Simulation summary

orthorhombic Au2PdGa (space group No. 69) | r2SCAN | Drude plasma frequency: 5.39 eV | r.m.s. Fermi speed: 7.80 ×10⁵ m/s | ρ_0λ product: 14.0 ×10⁻¹⁶ Ω m² | lowest free-carrier plasma energy: 4.81 eV | maximum Drude plasma frequency: 6.34 eV | ρ × λ (best axis): 11.0 ×10⁻¹⁶ Ω m²